antipolar o-Hf₀.₅Zr₀.₅O₂ (011) film (Pbca, freestanding, 8 cation layers thick), indexed with a = 10.0 Å, b = 5.2 Å, c = 5.1 Å, alternating Hf/Zr layers, coverage of 3 H₂O per 73 Å² surface cell on each side by r²SCAN on r²SCAN+rVV10 geometries (remark: the same calculation in r2SCAN+rVV10 missed its lab check) → surface formation energy (mean of both faces, relative to the crystal and free H2O at 0 K) 0.52 J m-2, total-energy change on adsorption per H₂O added to the pristine slab (negative if stabilizing) -1.955 eV
slab model of the orthorhombic Pbcn HfO₂ (101) surface (free-standing, 8 cation layers), Miller indices referred to a 4.9 × 5.7 × 5.2 Å cell, 2 H₂O adsorbed per 41 Å² surface cell on each side by r²SCAN+rVV10 (remark: this method missed its lab check) → surface formation energy (mean of both faces, relative to the crystal and free H2O at 0 K) 0.45 J m-2